PBE0 predicts that orthorhombic ordered Rb₀.₅Na₂.₅As (Immm) (ε_biax = +1% in the (010) plane, all other strains zero) has a calculated energy gap of 0.9 eV.
hybrid DFT (HSE06) predicts that rhombohedral indium molybdenum oxide In₆MoO₁₂ (R3̄) (remark: doubtful) has a CBM effective mass of 0.30 m₀.
DFT (PBEsol) predicts that tetragonal Al₂GeSe (I4̄2d) ((001) biaxial strain, ε = -0.8%) has a CBM effective mass of 0.32 m₀.
PET-OMAD-S (machine-learned potential) predicts that tetragonal Hf-Zr-In-Al compound HfZrInAl (P4mm) has a heat of formation of -0.4 eV/atom.
rVV10 predicts that triclinic C₁₀H₈BI₂N₂ (P1̄) has a ρ of 2.398 g/cm^3, a ⟨d_NN⟩ of 1.266 Å, an a of 7.561 Å, a lattice constant b of 9.034 Å, a unit-cell parameter c of 9.853 Å and an average distance from the I site to its first coordination shell of 2.332 Å.
SOGGA predicts that Ba5Cd (C2/m) has a heat of formation of -0.1 eV/atom.
DFT (r2SCAN) predicts that orthorhombic CSi₄ (Imm2) has a ρ of 2.650 g/cm^3, a ⟨d_NN⟩ of 2.071 Å, an a of 3.485 Å, a lattice constant b of 18.14 Å, a unit-cell parameter c of 4.931 Å and an average distance from the C site to its 4 nearest neighbors of 1.992 Å.
PBEsol+DMFT predicts that Co3Al4 (I4/mmm) has a largest lasting magnetic moment of any d shell in the paramagnetic regime of 0.640 μ_B, a maximum equal-time d-shell moment of 1.466 μ_B and a ratio of the quasiparticle effective mass to the band mass of 2.266.
DFT (r2SCAN) gives orthorhombic ordered GaAs₀.₅Sb₀.₅ (Aem2) an atomic volume of 26 Å³ per atom.
DFT (PBEsol) gives monoclinic sodium hydrosulfide (P2₁/m) (keeping the NaHSe lattice) a polycrystalline shear modulus in the Voigt-Reuss-Hill approximation of 3.37 GPa, a VRH-averaged elastic modulus E of 8.89 GPa, a Poisson's ratio (Hill) of 0.320, a longitudinal wave velocity of the polycrystalline aggregate of 2.773 km s⁻¹ and a S-wave velocity of the polycrystalline material of 1.428 km s⁻¹.
DFT-LDA gives hexagonal CaBaNH (P6₃mc) (under uniaxial strain of +2.4% in the [0001] direction) a calculated minimum vertical band gap of 1.747 eV.
PET-MAD-S 1.6 (machine-learned potential) predicts that tetragonal W-Pt compound W₈Pt (I4/mmm) has an atomic volume of 16 Å³ per atom.